[ωB97M-V//r²SCAN+rVV10] XeF2 adsorption complex on OH-covered amorphous HfO2, with 6.7 OH groups/nm², molecularly adsorbed at 0.84 per nm² (remark: not checked against measurements; one small patch, and a learned potential made the glass; at best metastable, as a reacted form is lower in r2SCAN+rVV10): adsorption energy (negative if bound) = -0.72 eV
[r2SCAN meta-GGA] amorphous InGaZnO4 generated with a cooling rate of 270 K/ps, In atom (bonded to 5 O; 3.03 Å from the defect) at interstitial H (charge -1; as H on metal; nearest metals Ga at 1.7 Å, Zn at 1.8 Å, Zn at 2.6 Å, In at 3.0 Å and Ga at 3.1 Å) (remark: not checked against measurements; a learned potential made the glass; usually not the lowest form at this charge; without the cell's charged background, about 0.2 eV higher per unit of positive charge; with the core hole its sign may differ): initial-state In 1s binding-energy shift (relative to its element's mean in the defect-free film) = -0.17 eV, initial-state In 1s binding-energy shift (relative to the same atom without the defect) = -0.10 eV
[DD-RSH-CAM] sinoite (Si2ON2), niobium atom occupying a silicon lattice site (Nb_Si) (remark: this method missed its lab check on levels): zero phonon line (electron capture at charge +1) = 4.13 eV, relaxation energy (electron capture at charge +1) = 0.98 eV, mean phonon energy (electron capture at charge +1) = 116 meV, lower bound on the Huang Rhys factor (electron capture at charge +1) = 8.4, classical barrier to nonradiative capture (electron capture at charge +1) = 2.55 eV, emission peak if radiative (electron capture at charge +1) = 3.15 eV
[r²SCAN-D4//PBE0-D3(BJ)] gas-phase reaction NiCl2(CO) → NiCl2 + CO (remark: this method missed its lab check; a ground state's spin is unsure): bond dissociation enthalpy at 298 K = 74.9 kJ/mol
[rev-vdW-DF2//r²SCAN+rVV10] bare Mo(110) surface, reaction MoO2Cl2 → MoOCl2* + O* at a full inhibitor layer of butylphosphonic acid (bound by BuPO3H2 → PC4H10O3* + ½ H2; 5.9 per nm²), A = 1.54 nm² per cell (remark: not checked against measurements; a structure isn't fully relaxed; from a constrained structure, not a true saddle; its electronic state is in doubt; the adsorbed precursor is ionized, so this holds only at about one per cell; the inhibitors move aside, over an unknown barrier): activation barrier (from the adsorbed state) = 5.47 eV
[DFT (PBEsol)] wurtzite AlN co-doped with Hf on 4.17% of cation sites and C on 4.17% of anion sites, zero stress, one Al46Hf2C2N46 special quasirandom structure (SQS) (remark: the same calculation in r2SCAN+rVV10 missed its lab check): optical permittivity perpendicular to c = 4.81, optical permittivity along c = 5.12
[r²SCAN on r²SCAN+rVV10 geometries] a-SiO2 after densification, one Xe atom, bottleneck geometry for a single cell: centre to nearest atom of the empty glass 1.89 Å, ring composition 7 Si and 7 O, shortest guest–glass separation Xe···O 2.73 Å (remark: not checked against measurements; the glass is a bond-switching model): barrier to permeation (highest point of the easiest path through the glass, relative to the free gas) = 5.05 eV, barrier to diffusion (highest point of the easiest path through the glass, relative to the lowest site) = 3.91 eV
[r2SCAN meta-GGA] the Σ59 (7-13)[11-2] symmetric tilt grain boundary in bcc W: shortest W-W distance = 2.45 Å
[r²SCAN+rVV10] one Ir atom on free-standing graphene with a 21.8° tilt boundary of pentagons and heptagons (remark: this method missed its lab check): binding energy (at its deepest site, against the free atom, positive if bound) = 1.74 eV, energy relative to the free atom (at the transition state for passing through) = 2.08 eV, energy relative to bulk Ir (at its deepest site) = 5.85 eV, energy relative to bulk Ir (at the transition state for passing through) = 9.66 eV, energy relative to an adatom on the pristine sheet (at its deepest site) = -0.55 eV, energy relative to an adatom on the pristine sheet (at the transition state for passing through) = 3.27 eV
[RPBE on PBEsol geometries] Rh in Fm-3m, no. 225, Cu_Rh at the 1/2⟨110⟩ edge dislocation, dislocation with b = 1/2⟨110⟩ lying along ⟨112⟩ in the (111) slip plane, defect–image distance 9.3 Å along the line (remark: the same calculation in r2SCAN missed its lab check in other metals): binding energy to the dislocation (positive if they attract) = 0.29 eV
[DFT-LDA] Al-substituted m-phase HfO2 (P21/c) with an Al cation fraction of 6.25% and a compensating O-vacancy fraction of 1.56%, on a (001) polar-phase template at 0% epitaxial strain, in its own energetically favored orientation, one Hf30Al2O63 quasirandom configuration (remark: not checked against measurements): energy relative to the polar Pca21 film = -37.2 meV per formula unit
[r²SCAN with semicore states] amorphous mixed oxide of indium, gallium and zinc in the atomic proportions 2:2:1, O atom (bonded to 2 In, 1 Ga and 1 Zn at 1.86 to 2.23 Å), quenched structure 1, no defects (remark: such values missed their lab check; a learned potential made the glass): quadrupole coupling C_Q of ¹⁷O = 0.98 MHz